[r2SCAN] rhombohedral HfTi₃Bi₃ intermetallic (R3̄, no. 148): μ0M = 0.23 T, spin polarisation P(EF) = -2 %
[r2SCAN] orthorhombic Mg₅PdAu₆ intermetallic (Immm, no. 71): absorption cross section per unit volume of a small sphere in water from 400 to 700 nm = 16 μm²/μm³, absorption cross section per unit volume of a small sphere in water from 700 to 1350 nm = 2.4 μm²/μm³